Simulation summary

compound & symmetry & case & theory & computed band gap [eV] \\
\hline
Ni3Au2CuSn6 intermetallic & P-3m1, trigonal & (10-10) facet, 10.6 Å slab & DFT-HSE06 & 0.00 \\